Calculated properties

[LAK on r2SCAN geometries] GaAs (F-43m) at 6.25% Sc occupancy of the Ga site (1.4×10²¹ Sc atoms per cm³), neutral dopants in a periodic supercell, undoped r2SCAN lattice parameters, without SOC (remark: not checked against measurements): center of the conduction-band Sc d level relative to the valence band edge = 2.66 eV, bottom of the Sc d level in the conduction band, measured from the valence band maximum = 1.80 eV, maximum energy of the Sc d band within the conduction band (VBM = 0) = 4.33 eV, occupancy of the Sc d level in the conduction band = 0.0 %, degree of localisation on Sc of the Sc d level in the conduction band = 49 %